Calculated properties

Crystal, Symmetry, System, Functional, Remark, Result
NbScBa₂O₆, P4/mmm, (001) plane strained biaxially by -1%, GGA-PBEsol, doubtful, directionally averaged hole effective mass (harmonic mean) 1.616 m0
realgar (AsS), -, +3.6% [010]/[001] shear strain, r²SCAN+D3(BJ), -, directionally averaged hole effective mass (harmonic mean) 1.190 m0; energy relative to the unstrained structure 1.311 meV atom⁻¹; shear stress σs 0.465 GPa